Computed values

Q: What does DFT-LDA give for SiH₃I (space group Pmn2₁, No. 31) (under 4.5 GPa pressure)?
A: The calculated band gap is 1.55 eV.